CaSn(BO3)2 in R-3, no. 148, oxygen interstitial by HSE06 (remark: further charges may be stable) -> transition level above valence band (+1/0) 0.77 eV, transition level below conduction band (+1/0) 5.11 eV, transition level above valence band (0/-1) 3.09 eV, transition level below conduction band (0/-1) 2.79 eV, transition level above valence band (-1/-2) 3.31 eV, transition level below conduction band (-1/-2) 2.57 eV